DFT results

AuReO4 (I4_1/a, no. 88) | LDA | hole conductivity effective mass (directional harmonic mean): 1.525 m_e
MgV2O6 (C2/m, no. 12), 8 GPa | LDA | hole conductivity effective mass (directional harmonic mean): 1.786 m_e